First-principles data

formula  space group  case  theory  remark  result
amorphous Ga-Zn oxide (Ga:Zn = 2:1)  -  O atom (bonded to 3 Ga; 2.95 Å from the defect) at interstitial H (charge +1; as a hydroxyl; nearest metals Ga at 2.5 Å, Ga at 2.6 Å, Ga at 2.7 Å, Zn at 2.9 Å and Ga at 2.9 Å)  DFT (r2SCAN)  such values missed their lab check; a learned potential made the glass; includes a lasting rearrangement of the glass  ¹⁷O QCC (C_Q) 6.03 MHz; asymmetry parameter η of the electric field gradient tensor 0.43
a shorted capacitor of polar (Pca21) Hf0.5Zr0.5O2 (111) between Ru(0001) electrodes  -  6 cation planes thick, ordered alloy, hcp Ru strained to fit the film, abrupt single-domain model, polarization counted from cubic fluorite, with Nb in place of the metal of the electrode's first plane at its top interface  TASK on r²SCAN+rVV10 geometries  not checked against measurements  difference in average electron barrier height of the two interfaces (polarization up minus down) 0.00 eV
4H-carborundum  -  B–Ga complex (B(Si)–Ga(Si)), 4H polytype, charge -1, C1 symmetry, local vibrational mode: the 3rd highest of 3, in a phonon gap  DFT (r2SCAN)  its lab check passed, but had no case like this  harmonic frequency 656 cm^-1; harmonic vibrational frequency (96-site supercell, single k-point) 656 cm^-1; harmonic LVM frequency for ¹⁰B instead of ¹¹B at the defect B site 660 cm^-1; ω_harm (one ¹²C → ¹³C, 1.68 Å from defect B) 648 cm^-1
theta-aluminium oxide  -  Hf–vacancy complex (Hf(Al)–V(Al)), charge 0, spin 1, on the Al site with 4 O at a mean 1.77 Å and the Al site with 4 O at a mean 1.77 Å, about Cs symmetry  DD-PBE0 on HSE06 geometries  the ground state is unsure  total spin-up minus spin-down population of the Al atoms -0.03 electrons; total spin-up minus spin-down population of the Hf atoms 0.00 electrons; total spin-up minus spin-down population of the O atoms 2.03 electrons
subsurface interstitial O under the Ru(10-11) surface  -  the most weakly bound atom of an adsorbed layer of 10.6 O atoms/nm² (7 per cell), with the others left on the surface, most stable site up to 2.15 Å deep  RPBE on rescaled rev-vdW-DF2 geometries  the same calculation in rev-vdW-DF2 missed its lab check on pure metals; a host atom moved far off its site  relative energy (on-surface oxygen taken as zero) 2.21 eV
nitrogen vacancy (V_N) in the vicinity of the Si3N4/Si(001) interface  -  depth in a-Si3N4 = 0.3 Å, relative to interface 1  HISS  one site in one model; one charge is only metastable; the defect moves or rebonds away from this site; the carrier is trapped on other atoms nearby; the same calculation in HSE06 missed its lab check  defect level (+1/0) above E_V of silicon 4.29 eV
amorphous phase of In-Ga-Zn-O with 1:2:1 cation stoichiometry  -  O atom (bonded to 2 Ga and 1 Zn; 3.97 Å from the defect) at an O vacancy holding one H (charge +1; as H on metal; the missing O was bonded to 2 Ga and 1 Zn; nearest metals Ga at 1.7 Å, Zn at 2.2 Å, Ga at 2.9 Å, Ga at 3.0 Å and Zn at 3.3 Å)  LAK on r²SCAN geometries  such values missed their lab check; a learned potential made the glass; includes a lasting rearrangement of the glass  ¹⁷O QCC (C_Q) -4.39 MHz
wurtzite gallium mononitride  P63mc  Ca–vacancy complex (Ca(Ga)–V(N)), charge 0, atom: Ca with 3 N at 2.22 to 2.25 Å, part of the defect  DFT (r2SCAN)  the vacancy's electrons may be shared out unevenly  ground-state q_Bader(Ca) 1.41 e
amorphous In-Ga-O with In:Ga = 1:2  -  Ga atom (bonded to 4 O; 2.98 Å from the defect) at interstitial H (charge +1; as a hydroxyl; nearest metals Ga at 2.3 Å, Ga at 2.4 Å, In at 2.5 Å, Ga at 3.0 Å and In at 3.0 Å)  HSE06 on r²SCAN geometries  such values missed their lab check; a learned potential made the glass  ⁷¹Ga NMR quadrupolar coupling parameter C_Q -17.3 MHz
TaI5 + CH3CH2OH → Ta(CH3CH2O)I4 + HI TS (protolysis, gas phase)  -  on the singlet surface  ωB97X-D3(BJ)  -  length of the breaking Ta–I bond 3.02 Å; Mayer bond order (MBO) of the Ta–I bond being broken 0.55; length of the breaking H–O bond 1.44 Å; Mayer bond order (MBO) of the H–O bond being broken 0.19; bond-forming Ta···O distance 1.97 Å; MBO of the forming Ta–O bond 0.89
Hf0.5Zr0.5O2:Eu (Pca2₁, 6.25% cation-site substitution, 1.56% of O sites vacant for charge balance)  -  at zero stress, one Hf15Zr15Eu2O63 SQS realization, spatially uniform switching, roles of polar and spacer layers exchanged  r²SCAN+rVV10  this method missed its lab check; real films switch at far lower fields  forward intrinsic coercive field (maximum-slope estimate from the switching path) 10.8 MV/cm; intrinsic coercive field for backward switching, from the steepest slope of the energy path 7.5 MV/cm
monolayer WS2 with an adsorbed Sn_4 cluster  -  no reaction with the surface  RPA@PBEsol//r²SCAN+rVV10  the flat form isn't level; not checked against measurements; its convergence wasn't tested  flat-lying to heaped or upright conversion energy 0.30 eV